Calculated properties

At the PET-MAD-S 1.6 (machine-learned potential) level, BaZnOSe in P3m1 shows a VRH shear modulus G of 23.42 GPa, an E_Hill of 61.67 GPa, a stiffness matrix element C11 of 99.52 GPa, a stiffness matrix element C12 of 44.79 GPa, a stiffness matrix element C13 of 37.73 GPa and a stiffness matrix element C33 of 73.00 GPa. At the GGA-PBEsol level, ordered HgS0.25Se0.75 in P-4m2 shows a VRH shear modulus G of 14.43 GPa, an E_Hill of 39.73 GPa, a stiffness matrix element C11 of 78.94 GPa, a stiffness matrix element C12 of 33.55 GPa, a stiffness matrix element C13 of 48.36 GPa and a stiffness matrix element C33 of 63.40 GPa. According to PET-OMAD-S (machine-learned potential), La2PtPd in Fm-3m has a VRH shear modulus G of 9.10 GPa, an E_Hill of 26.34 GPa, a stiffness matrix element C11 of 100.1 GPa, a stiffness matrix element C12 of 72.84 GPa, a stiffness matrix element C44 of 6.92 GPa and an isotropic Poisson ratio (VRH) of 0.446. According to PET-OMAD-S (machine-learned potential), ZnGa2SnN4 in Pmm2 has a VRH shear modulus G of 77.89 GPa, an E_Hill of 200.0 GPa, an isotropic Poisson ratio (VRH) of 0.284, a longitudinal wave velocity of the polycrystalline aggregate of 6.379 km/s, a transverse sound velocity vt of the polycrystalline aggregate of 3.504 km/s and an elastic-constant Debye temperature TD of 502.2 K. According to PET-OMAD-S (machine-learned potential), CrB-type ZrAl in Cmcm has a VRH shear modulus G of 59.65 GPa, an E_Hill of 149.9 GPa, an isotropic Poisson ratio (VRH) of 0.257, a longitudinal wave velocity of the polycrystalline aggregate of 5.971 km/s, a transverse sound velocity vt of the polycrystalline aggregate of 3.415 km/s and an elastic-constant Debye temperature TD of 422.0 K. According to PET-OMat-S (machine-learned potential), In2Al2As3Bi in Pmm2 has a VRH shear modulus G of 24.14 GPa, an E_Hill of 62.33 GPa, an isotropic Poisson ratio (VRH) of 0.291, a longitudinal wave velocity of the polycrystalline aggregate of 3.974 km/s, a transverse sound velocity vt of the polycrystalline aggregate of 2.158 km/s and an elastic-constant Debye temperature TD of 234.0 K. At the PET-MAD-S 1.6 (machine-learned potential) level, YScSe2 in R3m shows a VRH shear modulus G of 50.42 GPa, an E_Hill of 125.7 GPa, a stiffness matrix element C11 of 136.8 GPa, a stiffness matrix element C12 of 41.39 GPa, a stiffness matrix element C13 of 61.95 GPa and a stiffness matrix element C33 of 140.9 GPa. At the GGA-PBEsol level, CaMg2NSb in P4/mmm shows a VRH shear modulus G of 58.78 GPa, an E_Hill of 139.2 GPa, a stiffness matrix element C11 of 138.1 GPa, a stiffness matrix element C12 of 61.55 GPa, a stiffness matrix element C13 of 28.67 GPa and a stiffness matrix element C33 of 148.7 GPa. According to PET-OMAD-S (machine-learned potential), ZrPdSn in F-43m has a VRH shear modulus G of 50.76 GPa, an E_Hill of 133.9 GPa, a stiffness matrix element C11 of 181.7 GPa, a stiffness matrix element C12 of 93.84 GPa, a stiffness matrix element C44 of 55.90 GPa and an isotropic Poisson ratio (VRH) of 0.319. According to PET-OMat-S+D3(BJ) (machine-learned potential), Li3Ba2SrP3 in R32 has a VRH shear modulus G of 25.77 GPa, an E_Hill of 64.26 GPa, a highest zone-center phonon frequency of the computed cell of 413.4 cm⁻¹, a mixing energy relative to LiSrP and LiBaP in the P-6m2 structure of 6.853 meV per atom, an isotropic Poisson ratio (VRH) of 0.247 and a longitudinal wave velocity of the polycrystalline aggregate of 4.533 km/s. According to PET-OMAD-S (machine-learned potential), Ga2Al2As2PSb in P2 has a VRH shear modulus G of 35.72 GPa, an E_Hill of 90.27 GPa, a highest zone-center phonon frequency of the computed cell of 383.3 cm⁻¹, a mixing energy relative to Ga2Al2As3Sb and Ga2Al2P3Sb in the Cmm2 structure of 2.326 meV per atom, an isotropic Poisson ratio (VRH) of 0.264 and a theoretical Vickers hardness (Hv, empirical model) of 5.394 GPa. At the PET-OMAD-S (machine-learned potential) level, Zr3InN in Pmmm shows a VRH shear modulus G of 46.48 GPa, an E_Hill of 122.6 GPa, an isotropic Poisson ratio (VRH) of 0.319, a longitudinal wave velocity of the polycrystalline aggregate of 4.886 km/s, a transverse sound velocity vt of the polycrystalline aggregate of 2.518 km/s and an elastic-constant Debye temperature TD of 318.9 K. At the SevenNet-l3i5 (machine-learned potential) level, PdAu3N in Pm-3m shows a VRH shear modulus G of 25.02 GPa, an E_Hill of 72.07 GPa, a stiffness matrix element C11 of 247.7 GPa, a stiffness matrix element C12 of 176.9 GPa, a stiffness matrix element C44 of 19.78 GPa and an isotropic Poisson ratio (VRH) of 0.440. According to PET-OMAD-S (machine-learned potential), AgAlSiSe4 in I-4 has a VRH shear modulus G of 20.12 GPa, an E_Hill of 51.04 GPa, a stiffness matrix element C11 of 52.20 GPa, a stiffness matrix element C12 of 23.40 GPa, a stiffness matrix element C13 of 30.92 GPa and a stiffness matrix element C33 of 58.12 GPa. According to GGA-PBEsol, Hg3S2Te in P6_3mc has a VRH shear modulus G of 13.62 GPa, an E_Hill of 37.53 GPa, a stiffness matrix element C11 of 69.71 GPa, a stiffness matrix element C12 of 44.47 GPa, a stiffness matrix element C13 of 36.77 GPa and a stiffness matrix element C33 of 84.48 GPa. At the PET-OMAD-S (machine-learned potential) level, Zr2Si2SeS in P4mm shows a VRH shear modulus G of 75.50 GPa, an E_Hill of 186.6 GPa, a highest zone-center phonon frequency of the computed cell of 374.1 cm⁻¹, a mixing energy relative to ZrSiS and ZrSiSe in the P4/nmm structure of 11.15 meV per atom, an isotropic Poisson ratio (VRH) of 0.236 and a longitudinal wave velocity of the polycrystalline aggregate of 6.243 km/s. According to SevenNet-0 (machine-learned potential), Ba4MgCd in P4/mmm has a VRH shear modulus G of 5.71 GPa, an E_Hill of 14.95 GPa, a stiffness matrix element C11 of 22.78 GPa, a stiffness matrix element C12 of 7.09 GPa, a stiffness matrix element C13 of 9.25 GPa and a stiffness matrix element C33 of 21.25 GPa. At the SevenNet-l3i5 (machine-learned potential) level, Ti4InN2S in P-6m2 shows a VRH shear modulus G of 71.94 GPa, an E_Hill of 188.7 GPa, a stiffness matrix element C11 of 278.1 GPa, a stiffness matrix element C12 of 114.5 GPa, a stiffness matrix element C13 of 113.3 GPa and a stiffness matrix element C33 of 264.6 GPa. At the SevenNet-0 (machine-learned potential) level, LiAgGeO3 in P2_12_12_1 shows a VRH shear modulus G of 23.24 GPa, an E_Hill of 61.99 GPa, a highest zone-center phonon frequency of the computed cell of 750.4 cm⁻¹, an isotropic Poisson ratio (VRH) of 0.334, a longitudinal wave velocity of the polycrystalline aggregate of 4.315 km/s and a transverse sound velocity vt of the polycrystalline aggregate of 2.155 km/s. According to PET-OMAD-S (machine-learned potential), Sc5SbBi4 in Immm has a VRH shear modulus G of 35.16 GPa, an E_Hill of 88.72 GPa, an isotropic Poisson ratio (VRH) of 0.262, a longitudinal wave velocity of the polycrystalline aggregate of 3.781 km/s, a transverse sound velocity vt of the polycrystalline aggregate of 2.148 km/s and an elastic-constant Debye temperature TD of 240.7 K. According to SevenNet-0 (machine-learned potential), LiLa2CuO2S2 in P-4m2 has a VRH shear modulus G of 37.22 GPa, an E_Hill of 95.79 GPa, a stiffness matrix element C11 of 142.5 GPa, a stiffness matrix element C12 of 47.14 GPa, a stiffness matrix element C13 of 49.64 GPa and a stiffness matrix element C33 of 102.9 GPa. According to r²SCAN, SnZrICl5 in P1 has a VRH shear modulus G of 4.89 GPa, an E_Hill of 12.83 GPa, a mixing energy relative to SnZrCl6 and SnZrI6 in the R-3 structure of 1.190 meV per atom, an isotropic Poisson ratio (VRH) of 0.310, a longitudinal wave velocity of the polycrystalline aggregate of 2.292 km/s and a transverse sound velocity vt of the polycrystalline aggregate of 1.202 km/s. According to MACE-MPA-0 (machine-learned potential), Hf3MoAl2 in P-3m1 has a VRH shear modulus G of 69.34 GPa, an E_Hill of 181.4 GPa, a stiffness matrix element C11 of 263.2 GPa, a stiffness matrix element C12 of 113.2 GPa, a stiffness matrix element C13 of 94.31 GPa and a stiffness matrix element C33 of 287.0 GPa. At the GGA-PBEsol level, CaY2TiO6 in R3 shows a VRH shear modulus G of 63.51 GPa, an E_Hill of 165.0 GPa, a stiffness matrix element C11 of 266.7 GPa, a stiffness matrix element C12 of 132.7 GPa and a stiffness matrix element C13 of 80.60 GPa. At the GGA-PBEsol level, Y6TeS12 in R-3 shows a VRH shear modulus G of 24.26 GPa, an E_Hill of 64.92 GPa, a stiffness matrix element C11 of 102.1 GPa, a stiffness matrix element C12 of 58.91 GPa, a stiffness matrix element C13 of 49.98 GPa and a stiffness matrix element C33 of 85.42 GPa. According to r²SCAN, TlInBr2Cl in P1 has a VRH shear modulus G of 3.52 GPa, an E_Hill of 9.84 GPa, a highest zone-center phonon frequency of the computed cell of 221.0 cm⁻¹, an isotropic Poisson ratio (VRH) of 0.396, a longitudinal wave velocity of the polycrystalline aggregate of 2.049 km/s and a transverse sound velocity vt of the polycrystalline aggregate of 0.849 km/s. According to PET-OMat-S (machine-learned potential), NaBeN in Cmce has a VRH shear modulus G of 33.12 GPa, an E_Hill of 85.92 GPa, an isotropic Poisson ratio (VRH) of 0.297, a longitudinal wave velocity of the polycrystalline aggregate of 7.094 km/s, a transverse sound velocity vt of the polycrystalline aggregate of 3.811 km/s and an elastic-constant Debye temperature TD of 566.8 K. According to PET-OMat-S (machine-learned potential), In2AlP2As in P-3m1 has a VRH shear modulus G of 29.71 GPa, an E_Hill of 78.57 GPa, a stiffness matrix element C11 of 123.8 GPa, a stiffness matrix element C12 of 55.90 GPa, a stiffness matrix element C13 of 49.73 GPa and a stiffness matrix element C33 of 107.8 GPa. At the MACE-MPA-0 (machine-learned potential) level, Hf2AlB6 in P6/mmm shows a VRH shear modulus G of 138.3 GPa, an E_Hill of 331.4 GPa, a stiffness matrix element C11 of 424.6 GPa, a stiffness matrix element C12 of 99.68 GPa, a stiffness matrix element C13 of 98.17 GPa and a stiffness matrix element C33 of 252.0 GPa. At the PET-MAD-S 1.6 (machine-learned potential) level, Pt5Ag3 in R-3m shows a VRH shear modulus G of 55.46 GPa, an E_Hill of 150.9 GPa, a stiffness matrix element C11 of 313.4 GPa, a stiffness matrix element C12 of 148.3 GPa, a stiffness matrix element C13 of 119.9 GPa and a stiffness matrix element C33 of 244.8 GPa. At the PET-OMat-S+D3(BJ) (machine-learned potential) level, MgCd2HgTe4 in Amm2 shows a VRH shear modulus G of 10.69 GPa, an E_Hill of 29.33 GPa, an isotropic Poisson ratio (VRH) of 0.371, a longitudinal wave velocity of the polycrystalline aggregate of 3.000 km/s, a transverse sound velocity vt of the polycrystalline aggregate of 1.358 km/s and an elastic-constant Debye temperature TD of 140.2 K. According to PET-OMat-S (machine-learned potential), TaNi2Sn in Fm-3m has a VRH shear modulus G of 37.66 GPa, an E_Hill of 105.4 GPa, a stiffness matrix element C11 of 192.6 GPa, a stiffness matrix element C12 of 166.8 GPa, a stiffness matrix element C44 of 74.34 GPa and an isotropic Poisson ratio (VRH) of 0.400.